Calculated properties

Compound; Space group; System; Functional; Remark; Result; measured
AsNb2P; P-6m2; -; PET-MAD-S 1.6 (machine-learned potential); -; V/N 16.7 Å³ per atom; -
α-GeTe; R3m; -2% biaxial strain parallel to (0001); PBE; -; conduction-band effective mass 0.44 mₑ; -
C2Y; P6/mmm; -; PET-OMAD-S (machine-learned potential); "doubtful: it relaxed to a cell whose proportions differ from the given one's by over 8%; without LO-TO splitting"; highest phonon wavenumber at q = 0 (without LO–TO splitting) 539 1/cm; -
BGaPSb; P3m1; -; r2SCAN+D3(BJ); -; harmonic average of the effective mass of holes over crystal directions 0.240 mₑ; -
cadmoselite (CdSe); -; -; r2SCAN; -; "a-axis lattice constant 4.343 Å; c-axis length 7.084 Å; ρ_calc 5.492 g/cm3; mean nearest-neighbour distance 2.657 Å; shortest distance between cadmium and a neighbouring atom 2.657 Å"; a = 4.3, c = 7.007 Å (wurtzite), density 5.6 g/cm³ (cadmoselite (β))
As2CaMg2; P-3m1; -; GW (G₀W₀@LDA); -; calculated minimum direct energy gap 2.276 eV; -
Ti2PtAl; P3m1; -; PBEsol; -; bulk elastic modulus 149 GPa; -
AlCSiZr; P4/mmm; -; MACE-MPA-0 (machine-learned potential); -; formation energy per atom 0.17 eV atom⁻¹; -